Simulation summary

formula, case, functional, remark, result
[Mo(SO4)(H2O)5]+ in water, "octahedral, quartet, ligand bound by 1 sulfuryl O; ligand, in any protonation state: sulfate", ωB97M-V/SMD//B3LYP-D4 with no outer waters, -, IAO-derived charge on the molybdenum atom 1.54 e; sum of IAO partial charges over the atoms of the SO4 ligand -1.47 e; mean IAO fragment charge per aquo ligand 0.18 e; intrinsic atomic orbital (IAO) charge of the most positive hydrogen 0.451 e; net spin population (α − β) on Mo 2.87
[Mo(C6H4O2)(H2O)4]+ in water, "octahedral, quartet, ligand bound by 2 phenolic O; ligand, in any protonation state: catecholate", ωB97M-V/SMD//B3LYP-D4 with no outer waters, a structure keeps a stray imaginary mode, "IAO-derived charge on the molybdenum atom 1.48 e; q(catecholate), IAO -1.22 e; mean IAO fragment charge per aquo ligand 0.19 e; intrinsic atomic orbital (IAO) charge of the most positive hydrogen 0.444 e; net spin population (α − β) on Mo 2.81"
aqueous [MoO2(C2HO4)2(C2O4)]²⁻, "distorted octahedral, singlet, ligand bound by 4 carboxyl O, protonated at carboxyl O ×2; ligand, in any protonation state: oxalate", ωB97M-V/SMD//B3LYP-D4 with no outer waters, -, IAO-derived charge on the molybdenum atom 1.86 e; sum of IAO partial charges over the atoms of the C2O4 ligand -1.35 e; mean intrinsic atomic orbital (IAO) charge per C2HO4 ligand -0.70 e; ⟨q_IAO(O_oxo)⟩ -0.55 e; intrinsic atomic orbital (IAO) charge of the most positive hydrogen 0.433 e